Simulation summary

Within DFT-r2SCAN, SmZnSn (P63/mmc) is found to have a shear elastic modulus of 49 GPa and a Young's modulus of elasticity of 120 GPa.
Within TASK, Ca2V2O7 (P-1) is found to have a calculated smallest vertical gap minus fundamental gap at the TASK level of 0.03 eV.
The (11-1) surface of LuTiTaO6 (P21/c) was studied in DFT-r2SCAN, where its surface formation energy equals 1.34 J/m^2.
Within r²SCAN, from the optical spectrum, NP-LaPdSn is found to have a free-carrier plasma frequency ωp of 2.82 eV.